First-principles data

ordered Si0.5Ge0.4Sn0.1 (R3m, #160), Sb on the Ge site (next to 4 Si), 8.33% Sb substitution / LDA / DOS near E_F (about ±0.4 eV) 0.173 states/eV per atom
ordered CdS0.5Se0.5 (R-3m, #166), neutral Se-site vacancy, supercell of 28 atoms / PBEsol / DOS near E_F (about ±0.4 eV) 0.117 states/eV per atom